Simulation summary

amorphous-phase InGaZnO4, Zn atom (bonded to 4 O; 2.91 Å from the defect) at interstitial H (charge +1; as a hydroxyl; nearest metals Zn at 2.5 Å, Ga at 2.5 Å, In at 2.6 Å, Zn at 2.6 Å and In at 2.9 Å) by LAK on r2SCAN geometries (remark: such values missed their lab check; a learned potential made the glass; includes a lasting rearrangement of the glass) => zinc-67 quadrupolar coupling C_Q 21.7 MHz
rutile polymorph of TiO2, (110) film clamped to the lattice of MoO2, space group Imma, the ideal rutile cell's axes a ≤ b by r2SCAN+rVV10 (remark: not checked against measurements) => lattice constant a 4.744 Å, length of lattice vector b 4.744 Å, unit-cell edge length c 2.781 Å, unit-cell volume per formula unit (V/Z) 31.26 Å^3, max. cell-angle deviation from 90° 2.5 °
adsorbed NF3 on a hydroxylated rutile SnO2(110) slab with 4.7 terminal OH and 4.7 bridging OH per square nanometre, not dissociated, surface concentration 0.78E14 cm-2 by HSE06-D3//r2SCAN+rVV10 (remark: not checked against measurements; depends on the slab's thickness) => E_ads (negative for stable adsorption) -0.17 eV
surface reaction AlH(CH3)2I* + Cu* → AlH(CH3)I* + Cu(CH3)* on the Al-terminated (001) surface of θ-CuAl2 by harmonic transition-state theory on r2SCAN+rVV10//rev-vdW-DF2 (remark: the same calculation in rev-vdW-DF2 missed its lab check on barriers; the saddle is only one stage's, and another may be higher; DFT didn't follow the whole path) => log10 of the reverse rate constant in s⁻¹ at 300 °C, per site at unit coverages 5.5
polar o-HfO2 co-doped on the cation sublattice with Lu (12.5%) and Nb (12.5%), fully relaxed, single Hf24Lu4Nb4O64 SQS by LDA => average clamped static dielectric constant 22.8, long-axis (a) static dielectric constant, strain-clamped 20.6, low-frequency dielectric constant along [010], clamped cell 25.3, static dielectric constant along the polar c axis at fixed strain 22.4
Al2O3 (R-3c, no. 167), corundum-type, hydrostatic tensile loading by r²SCAN (remark: past the first instability in r2SCAN) => stiffness of the softest long-wavelength acoustic mode at 10% mean linear strain -12.1 GPa
Rh (Fm-3m, no. 225), isolated 0.76 nm thick (100) slab, 4 atomic planes, ordered array of 6.9 H adatoms per nm² on the upper surface by PBEsol on rescaled r2SCAN geometries (remark: this method missed its lab check on elements' work functions) => average work function of the top and bottom surfaces 5.38 eV
Cu cluster with 5 atoms on H-covered Si(111), at one H per top Si atom, lowest total energy among the structures sampled, no cluster-surface reaction by PBEsol (remark: the same calculation in r2SCAN+rVV10 missed its lab check; a larger cell may hold a lower, longer shape; rests on an intact structure that is metastable against reacting with the surface) => per-atom energy with the bulk metal as zero 1.37 eV, per-atom atomization energy of the supported cluster, to free atoms and the bare surface 2.71 eV, dissociation energy into adsorbed 3-atom and 2-atom clusters 1.71 eV
amorphous oxide with a metal composition of In:Ga:Zn = 5:1:3, Zn atom (bonded to 4 O at 1.97 to 2.01 Å), quenched sample no. 2, free of defects by r2SCAN with semicore states (remark: such values missed their lab check; a learned potential made the glass) => zinc-67 quadrupolar coupling C_Q 21.0 MHz
α-cristobalite SiO2(101) with 4.9 single silanols per nm², O atom (in Cl3HOTa; bonded to H and Ta; accepting an H bond from O) of the adsorbed product of the step O-TaCl4* + H2O → O-TaCl3(OH)* + HCl (earlier: TaCl5 binds at O-H and loses Cl as HCl), coverage 0.61 per nm² by PBEsol ΔSCF on r2SCAN+rVV10 geometries (remark: not checked against measurements; the product may have lower forms) => O 1s chemical shift referenced to the oxygen atom bonded to 2 H in the free H2O molecule -1.66 eV
the reaction OH* → H* + O* on Ni-terminated δ-Ni2Si(100) (axes b < a < c) by rev-vdW-DF2 (remark: not checked against measurements) => reaction energy at infinite separation of the adsorbed species 0.12 eV
amorphous In-Ga-Zn oxide (In:Ga:Zn = 5:1:6), Zn atom (bonded to 4 O; 3.26 Å from the defect) at interstitial H (charge -1; as a hydroxyl; nearest metals In at 2.6 Å, Zn at 2.6 Å, In at 2.7 Å, Zn at 2.7 Å and In at 2.8 Å) by r²SCAN (remark: not checked against measurements; a learned potential made the glass; the structure isn't a minimum in HSE06; it may ionize in a larger cell; metals trap two of the electrons, and in HSE06 such forms are almost never as stable as charge +1; without the cell's charged background, about 0.2 eV higher per unit of positive charge; with the core hole its sign may differ) => initial-state zinc 1s core-electron binding energy minus its mean value in the film without defects -0.20 eV, initial-state Zn 1s core-level binding energy shift relative to the same atom in the defect-free structure 0.09 eV
reaction NbH3Cp2(g) + 8 SiH3Cl(g) → NbSi2(s) + 2 cyclo[CH(SiH3)CHCHCHCH](g) + 4 SiCl2(g) + 21/2 H2(g) by rev-vdW-DF2 (remark: this method missed its lab check, putting depositions too far uphill) => reaction energy (electronic) 4.41 eV, reaction free energy ΔG(T = 200 °C, p_i = 1 bar for each gas) -0.56 eV, reaction free energy ΔG(T = 300 °C, p_i = 1 bar for each gas) -1.48 eV, reaction free energy ΔG(T = 400 °C, p_i = 1 bar for each gas) -2.42 eV
gas-phase dissociation HfEtCl⁻ → HfEt⁻ + Cl by ωB97M-V//ωB97X-D3(BJ) (remark: not checked against measurements) => energy change on dissociation at 0 K 6.03 eV
an adlayer of SiCl on Ir(111), 1.03 nm² cell by r2SCAN+rVV10//rev-vdW-DF2 (remark: at best metastable in rev-vdW-DF2) => average formation energy per adsorbate at a coverage of 10.7 nm⁻², relative to gas-phase SiH4, HCl and H2 -2.37 eV
Al(CH3)3/γ-TiAl(110) (Al-terminated) by r2SCAN+rVV10//rev-vdW-DF2 (remark: the same calculation in rev-vdW-DF2 missed its lab check on binding energies; some starts fell apart, so it may be short-lived; the slab's lower magnetic state isn't used) => harmonic ΔG_ads at 200 °C, 10 Pa 0.16 eV, harmonic ΔG_ads at 300 °C, 10 Pa 0.44 eV, harmonic ΔG_ads at 400 °C, 10 Pa 0.71 eV
beta-Ga2O3 (C2/m, no. 12), gallium self-interstitial, charge +2, spin 1/2, about Cs symmetry, nucleus: O with 3 Ga at 1.85 to 1.98 Å, 2.94 Å from the atom with the most spin, mean of 2 alike by HSE06 (remark: this charge is never the stable one) => p contribution to the site's PAW-sphere spin magnetisation 0.062 electrons
RuAl (Pm-3m), O trapped at a vacancy of Ru, O next to 2 Al and 3 Ru by RPBE on rescaled r2SCAN geometries (remark: not checked against measurements) => interstitial O–vacancy binding energy without zero-point correction (positive = attractive) 0.98 eV, O–vacancy binding energy (relative to interstitial O, positive for attraction, with r2SCAN ZPE correction) 0.98 eV
the gas-phase dissociation SiMe3(NC4H8) → SiMe2(NC4H8) + CH3, ligand: pyrrolidino by PBE0-D3(BJ)//ωB97X-D3(BJ) (remark: not checked against measurements) => bond dissociation energy at 0 K 3.71 eV
Ir6Sn5B2 (P-62m), r2SCAN structure by r2SCAN + Boltzmann transport with a constant mean free path (remark: not checked against measurements) => transverse orbital magnetoresistance Δρ/ρ at Bλ = 100 T nm (averaged over three axes) 3.5 %, transverse orbital magnetoresistance Δρ/ρ at Bλ = 1000 T nm (averaged over three axes) 99 %, longitudinal orbital magnetoresistance Δρ/ρ at Bℓ = 100 T nm, averaged over three axes 2.0 %, longitudinal orbital magnetoresistance Δρ/ρ at Bℓ = 1000 T nm, averaged over three axes 32 %
reaction W(CH3NCH2)(N(CH3)2)* → W(N(CH3)2)* + CH3NCH2* on Si-terminated tetragonal WSi2(112) by rev-vdW-DF2 (remark: this method puts whole depositions too far uphill; the surface itself rearranges) => reaction energy at infinite separation of the adsorbed species 0.52 eV
pseudomorphically strained Zr thin film on an adsorbate-free cubic TaN(100) substrate by r2SCAN+rVV10 (remark: this method missed its lab check on wetting; includes a change of the substrate itself; a soft, vacancy-free slab, unlike the real crystal; the slab's layers can slide, which moves energies by 0.2 eV) => per-atom energy of added monolayer 3 with the unstrained bulk metal as zero -0.18 eV
single Mo_Ru defect on a site 3.9 Å under the stepped (10-15) surface of Ru by RPBE on rescaled rev-vdW-DF2 geometries (remark: the same calculation in rev-vdW-DF2 missed its lab check on pure metals) => ΔE_sub (Mo from Mo(s), Ru to Ru(s)) -0.34 eV
amorphous oxide with a metal composition of In:Ga:Zn = 2:1:2, Ga atom (neighbours O at 1.89, 1.90 and 1.91 Å; nearest metal Zn at 3.02 Å; 1.78 Å from the defect) with the most spin in its sphere at an O vacancy (charge +1; the missing O was bonded to 3 In and 1 Ga; nearest metals Ga at 1.8 Å, In at 2.4 Å, In at 2.4 Å, In at 2.5 Å and Ga at 3.6 Å) by r²SCAN (remark: a learned potential made the glass; this form is never the stable one in HSE06) => N_s↑ − N_s↓ in the atom's PAW sphere 0.118 electrons, p spin population ρ_p inside the atom's PAW sphere 0.112 electrons, l = 2 spin population in the atom's PAW augmentation sphere 0.002 electrons
ordered Hf0.5Zr0.5O2 (Pc, no. 7), carbon atom occupying an oxygen lattice site adjacent to an oxygen vacancy, polar orthorhombic phase, Hf and Zr in alternate (001) planes, charge +1, spin 1/2, on the O site with 2 Hf and 2 Zr at a mean 2.19 Å and the O site with 2 Hf and 2 Zr at a mean 2.19 Å, about C1 symmetry, nucleus: Zr with 6 O at 2.06 to 2.37 Å and 1 C at 2.45 Å, 2.45 Å from the atom with the most spin by HSE06 (remark: this charge is never the stable one) => quadrupole interaction constant eQV_zz/h for zirconium-91 -17.9 MHz, η 0.72, ∫(ρ↑ − ρ↓) dV over the atom's Voronoi cell 0.042 electrons, N_s↑ − N_s↓ in the atom's PAW sphere 0.006 electrons, p contribution to the site's PAW-sphere spin magnetisation 0.004 electrons, d contribution to the site's PAW-sphere spin magnetisation 0.021 electrons
transition state for the gas-phase abstraction reaction NbF5 + H → NbF4 + HF, on the doublet potential energy surface by ωB97X-D3(BJ) => imaginary frequency magnitude 707 cm⁻¹, Nb–H distance for the extra bond between the two reactants 1.94 Å, Nb-H MBO (additional reactant–reactant bond) 0.51, q_Hirshfeld (first reactant fragment) -0.08 e, total spin population on the atoms of the first reactant 0.64
gas-phase conversion of SiH3N(CH3)2 to SiH3I via protonolysis by HI with release of HN(CH3)2 by ωB97M-V//ωB97X-D3(BJ) => molar reaction enthalpy Δ_rH at T = 298 K -25.9 kJ/mol, Δ_rG(100 °C, 1 bar) -29.2 kJ/mol, Δ_rG(200 °C, 1 bar) -30.1 kJ/mol, Δ_rG(300 °C, 1 bar) -30.8 kJ/mol, Δ_rG(400 °C, 1 bar) -31.4 kJ/mol
bixbyite In2O3 (Ia-3), B on O's site by r2SCAN with HSE06 band edges (remark: an unsure finite-size correction; a charge may not be stable; such peaks were too low in GaN) => E_em (radiative h⁺ capture, initial charge +4) 1.19 eV
an isolated pair of neutral Co and Os atoms, lowest electronic state found, spin-unrestricted by scalar-relativistic Hartree-Fock (remark: unlike r2SCAN's) => net number of unpaired spins at a separation of 0.4 Å 3, net number of unpaired spins at a separation of 1.8 Å 7, net number of unpaired spins at a separation of 2 Å 7
gaseous Ti(SH)2, name: bis(sulfanyl)titanium by r2SCAN-D4//ωB97X-D3(BJ) (remark: not checked against measurements; a ground state's spin is unsure; not a one-electron transition, so may not be a spectrum's first strong band) => vertical detachment energy (VDE) of the anion 1.25 eV
gas-phase Ru(O2CH)3 fragmentation yielding Ru(O2CH)2 and O2CH by r2SCAN-D4//ωB97X-D3(BJ) (remark: not checked against measurements) => bond dissociation energy at 0 K 3.31 eV
H/Ge(110) at a coverage of one H on every top-layer Ge atom, etch step (*Ge)(*GeH)2GeH + H2O(g) → (*Ge)(*GeH)GeH(OH) + *GeH2 (H2O breaking the Ge-Ge chain bond), 1.36 nm² surface cell by HSE06-D3(BJ)//r2SCAN+rVV10 (remark: r2SCAN+rVV10 missed its lab check on barriers) => activation energy from the adsorbed state 1.96 eV, ΔE‡ measured from the separated reactants 1.83 eV, reverse activation barrier 0.79 eV, E_a,overall (largest value of later-state energy minus earlier-state energy) 1.96 eV